diamond cubic Si, In_Si-In_Si complex, charge -1, spin 1/2, about D3d symmetry, nucleus: Si with 4 Si at 2.33 to 2.36 Å, 3.92 Å from the atom with the most spin, mean of 12 alike / PBEsol on HSE06 geometries / site spin magnetisation (Voronoi-cell integration) 0.001 electrons
monoclinic HfO2 (#14), Mn_Hf defect, charge 0, spin 3/2, about C1 symmetry, nucleus: Hf with 7 O at 2.05 to 2.27 Å, 3.29 Å from the atom with the most spin / HSE06 / site spin magnetisation (Voronoi-cell integration) 0.004 electrons / d contribution to the site's PAW-sphere spin magnetisation 0.003 electrons
α-quartz SiO2 (P3221), C on Si's site next to P on Si's site, charge 0, spin 1/2, about C1 symmetry, nucleus: P with 4 O at 1.45 to 1.58 Å, part of the defect, 4.01 Å from the atom with the most spin / HSE06 (remark: this charge is never the stable one) / site spin magnetisation (Voronoi-cell integration) 0.000 electrons
4H-SiC, N_i-N_i complex, 4H polytype, charge +1, spin 1/2, about C1 symmetry, nucleus: Si with 4 C at 1.85 to 1.90 Å, 2.78 Å from the atom with the most spin / r2SCAN on HSE06 geometries (remark: this charge is never the stable one) / site spin magnetisation (Voronoi-cell integration) 0.064 electrons
Hf1 O4 Zr1 (#7), Ti_Hf defect, polar orthorhombic phase, Hf and Zr in alternate (001) planes, charge -1, spin 1/2, about C1 symmetry, nucleus: Ti with 7 O at 2.03 to 2.42 Å, part of the defect and with the most spin / r2SCAN on HSE06 geometries / site spin magnetisation (Voronoi-cell integration) 0.886 electrons
A-La2O3, V_O-V_La complex, charge -2, spin 1/2, on the O site with 4 La at a mean 2.39 Å, about Cs symmetry, nucleus: La with 7 O at 2.37 to 2.73 Å, 6.17 Å from the atom with the most spin / PBEsol on HSE06 geometries / site spin magnetisation (Voronoi-cell integration) 0.022 electrons
β-Si3N4, P_Si-P_Si complex, charge +1, spin 1/2, about C1 symmetry, nucleus: P with 4 N at 1.58 to 1.67 Å, part of the defect, 3.11 Å from the atom with the most spin / r2SCAN on HSE06 geometries (remark: this charge is never the stable one) / site spin magnetisation (Voronoi-cell integration) 0.050 electrons
InGaZnO4 (P2/m), Tc substituting for Ga, Ga and Zn ordered in rows, charge +3, spin 1/2, about Cs symmetry, nucleus: In with 6 O at 2.11 to 2.37 Å, 3.7 Å from the atom with the most spin, mean of 2 alike / DD-PBE0 on HSE06 geometries / site spin magnetisation (Voronoi-cell integration) 0.001 electrons